Calculated properties

- cubic ruthenium monosilicide (RuSi) in Pm-3m, substitutional gallium on the ruthenium site (Ga_Ru), chemical potentials bounded by the elemental phases or spontaneous vacancy formation, competing compounds not considered: PBEsol on r2SCAN geometries (remark: not checked against measurements; may not be converged with the cell's size) solution energy (Ru-rich, Ga from bulk Ga) 3.33 eV, solution energy (Si-rich, Ga from bulk Ga) 2.41 eV
- sinoite (disilicon dinitride oxide), defect pair of substitutional phosphorus on the silicon site and substitutional fluorine on the oxygen site (P_Si–F_O), charge +1, spin 1/2, about C1 symmetry, nucleus: F with 1 Si at 1.60 Å, part of the defect, 2.86 Å from the atom with the most spin: PBEsol on HSE06 geometries net spin on the atom (in its Voronoi cell) 0.002 electrons
- α-gallium nitride, defect pair of substitutional iron on the gallium site and substitutional fluorine on the nitrogen site (Fe_Ga–F_N), charge +2, spin 5/2, about Cs symmetry, nucleus: Ga with 4 N at 1.94 to 1.95 Å, 3.23 Å from the atom with the most spin: r2SCAN on HSE06 geometries (remark: the isotropic part lacks core polarization; in a test radical the isotropic part was over 25% off the all-electron value) isotropic ⁶⁹Ga hyperfine coupling a 8.11 MHz, axial ⁶⁹Ga hyperfine coupling b (A∥ = a + 2b) 1.72 MHz
- RuH2(PF3)4 adsorbed on the Al-terminated RuAl(100) surface precovered with 14.9 Al atoms/nm², supercell area of 1.61 nm²: rev-vdW-DF2 (remark: this method missed its lab check on clean surfaces; the layer is metastable) adsorption energy (negative if bound) -0.63 eV
- amorphous silicon oxycarbide with 9% C and no H (modelled as Si42C10O64), reaction Si-C + H2S → Si-SH + H-C of one molecule with one Si-C bond, at one 1.89 Å bond picked as typical, with the attacked Si bonded to 2 O and 2 C, and the leaving C to 4 Si at angles of 82°, 112° and 120° to the bond: r2SCAN+rVV10 (remark: the glass is a bond-switching model) calculated gap of the cell at Γ (before the molecule comes) 5.29 eV, calculated gap of the cell at Γ (with the molecule beside it, before it reacts) 4.30 eV, calculated gap of the cell at Γ (at the transition state) 3.79 eV, calculated gap of the cell at Γ (in the product) 4.14 eV
- InAl3As4 in P-43m, interstitial Mo, an ordered alloy: DD-RSH-CAM (remark: a lower state may be missing; a further charge may be stable; a charge may not be stable; this method missed its lab check) highest stable charge 3 e
- 4H-silicon carbide, defect pair of an interstitial fluorine atom and the carbon self-interstitial (F_i–C_i), 4H polytype, charge -3, atom: C with 1 C at 1.49 Å and 4 Si at 1.71 to 2.18 Å, part of the defect: PBEsol ΔSCF on r2SCAN geometries (remark: such values missed their lab check) core-level C 1s binding-energy shift (relative to the mean over C's sites in the perfect crystal) -2.83 eV
- monoclinic gallium oxide, defect pair of a vacant oxygen site and a vacant oxygen site (Va_O–Va_O), charge +1, spin 1/2, on the O site with 3 Ga at a mean 1.91 Å and the O site with 3 Ga at a mean 1.87 Å, about C1 symmetry, nucleus: Ga with 5 O at 1.90 to 2.03 Å, 3.57 Å from the atom with the most spin: r2SCAN on HSE06 geometries (remark: this charge is never the stable one) quadrupole coupling eQVzz/h of ⁶⁹Ga 28.9 MHz, net spin on the atom (in its Voronoi cell) 0.091 electrons